pristine Rh(111), C atom (in C6H18N3Si; bonded to 3 H and N; C-N 1.47 Å; one of 5 alike) of reacted SiH(NMe2)3 (split into C6H18N3Si (on Rh) and H (on Rh)), coverage 1.01 per nm² by r2SCAN+rVV10 (remark: other products may be lower) → smallest bond length d(C–H) 1.09 Å, length of the longest carbon–hydrogen bond 1.10 Å, height z (z = 0 at the top heavy atom of the adsorbate-free surface) 2.9 Å
amorphous SiO2 with 4.1 OH per nm², C atom (in a molecule with no bond to the surface; bonded to 2 H, O and C) of intact adsorbed EtOH, coverage 0.69 per nm² by r2SCAN+rVV10 (remark: one small patch, and a learned potential made the glass; the surface is metastable, as it has a lower form) → smallest bond length d(C–H) 1.09 Å, length of the longest carbon–hydrogen bond 1.10 Å, bond distance R(C–O) 1.44 Å, bond length d(C-C) 1.51 Å, height z (z = 0 at the top heavy atom of the adsorbate-free surface) -0.2 Å
pristine Mo(110), C atom (bonded to 2 H, C and Ru, and to Mo of the surface) of intact adsorbed RuCpEt(CO)2, coverage 0.89 per nm² by r2SCAN+rVV10 → smallest bond length d(C–H) 1.09 Å, length of the longest carbon–hydrogen bond 1.17 Å, bond length d(C-C) 1.52 Å, bond distance R(C–Ru) 2.14 Å, interatomic distance of the C-Mo bond (adsorbate to substrate) 2.47 Å, height z (z = 0 at the top heavy atom of the adsorbate-free surface) 2.7 Å
(2×2)-O/Ru(0001) (0.25 ML, hcp hollow), C atom (in C2H6N; bonded to 3 H and N; C-N 1.46 Å) of the adsorbed product of the step Ti(NMe2)4 → Ti(NMe2)3* + NMe2*, coverage 0.99 per nm² by r2SCAN+rVV10 (remark: the product may have lower forms) → smallest bond length d(C–H) 1.10 Å, length of the longest carbon–hydrogen bond 1.12 Å, height z (z = 0 at the top heavy atom of the adsorbate-free surface) 1.3 Å
bare a-Al₂O₃, C atom (in C2H6Al; bonded to 3 H and Al, and to Al of the surface) of reacted AlMe2Cl (split into C2H6Al (on Al and O) and Cl (on Al)), coverage 0.90 per nm² by r2SCAN+rVV10 (remark: one small patch, and a learned potential made the glass; other products may be lower) → smallest bond length d(C–H) 1.09 Å, length of the longest carbon–hydrogen bond 1.10 Å, bond distance R(C–Al) 2.07 Å, interatomic distance of the C-Al bond (adsorbate to substrate) 2.18 Å, height z (z = 0 at the top heavy atom of the adsorbate-free surface) 1.5 Å
bare AlN (101̄0) substrate, C atom (in C6H18HfN3; bonded to 3 H and N; C-N 1.46 Å) of the adsorbed product of the step Hf(NMe2)4 → Hf(NMe2)3* + NMe2*, coverage 1.08 per nm² by r2SCAN+rVV10 (remark: the product may have lower forms) → smallest bond length d(C–H) 1.08 Å, length of the longest carbon–hydrogen bond 1.10 Å, height z (z = 0 at the top heavy atom of the adsorbate-free surface) 2.7 Å
(2×2)-O_fcc/Ir(111) at θ_O = 0.25, C atom (in C2H5; bonded to 3 H and C) of reacted ZnEt2 (split into C2H5Zn (on Ir) and C2H5 (on Ir)), coverage 0.98 per nm² by r2SCAN+rVV10 (remark: other products may be lower) → smallest bond length d(C–H) 1.09 Å, length of the longest carbon–hydrogen bond 1.10 Å, bond length d(C-C) 1.51 Å, height z (z = 0 at the top heavy atom of the adsorbate-free surface) 1.8 Å
bare a-InGaZnO₄, C atom (bonded to 2 H and 2 C) of intact adsorbed (3-dimethylaminopropyl)dimethylindium, coverage 0.86 per nm² by r2SCAN+rVV10 (remark: one small patch, and a learned potential made the glass; partly dissociated, with a bond stretched by over 18%; at best metastable, as a reacted form is lower) → smallest bond length d(C–H) 1.09 Å, length of the longest carbon–hydrogen bond 1.10 Å, length of the shortest carbon–carbon bond 1.52 Å, upper end of the C–C bond-length range 1.53 Å, height z (z = 0 at the top heavy atom of the adsorbate-free surface) 0.7 Å
clean monoclinic HfO₂(1̄11) slab, C atom (bonded to 2 H, C and S) of intact adsorbed EtSH, coverage 0.76 per nm² by r2SCAN+rVV10 (remark: at best metastable, as a reacted form is lower) → smallest bond length d(C–H) 1.09 Å, length of the longest carbon–hydrogen bond 1.10 Å, bond length d(C-C) 1.52 Å, bond distance R(C–S) 1.83 Å, height z (z = 0 at the top heavy atom of the adsorbate-free surface) 2.0 Å
pristine wurtzite ZnO(101̄0), C atom (in C4H12HfN2; bonded to 3 H and N; C-N 1.47 Å; one of 3 alike) of the adsorbed product of the step Hf(NMe2)3* → Hf(NMe2)2* + NMe2* (earlier: Hf(NMe2)4 dissociates at its bond to NMe2), coverage 0.75 per nm² by r2SCAN+rVV10 (remark: the product may have lower forms) → smallest bond length d(C–H) 1.09 Å, length of the longest carbon–hydrogen bond 1.10 Å, height z (z = 0 at the top heavy atom of the adsorbate-free surface) 2.7 Å
bare W(110), C atom (in CH3; bonded to 3 H, and to 3 W of the surface) of reacted SiMe3(NHSiMe3) (split into C5H16NSi2 (on W) and CH3 (on W)), coverage 0.88 per nm² by r2SCAN+rVV10 (remark: other products may be lower) → smallest bond length d(C–H) 1.11 Å, length of the longest carbon–hydrogen bond 1.13 Å, smallest r(C–W) to a substrate atom 2.26 Å, maximum bond length r_max(C–W_surf) 2.51 Å, height z (z = 0 at the top heavy atom of the adsorbate-free surface) 1.7 Å
clean Si(100)-p(2×2) with buckled dimers, C atom (bonded to 3 H and Pt; C-Pt 2.03 Å; one of 2 alike) of intact adsorbed Pt(MeCp)Me3, coverage 0.85 per nm² by r2SCAN+rVV10 (remark: partly dissociated, with a bond stretched by over 18%; at best metastable, as a reacted form is lower) → smallest bond length d(C–H) 1.09 Å, length of the longest carbon–hydrogen bond 1.10 Å, height z (z = 0 at the top heavy atom of the adsorbate-free surface) 2.3 Å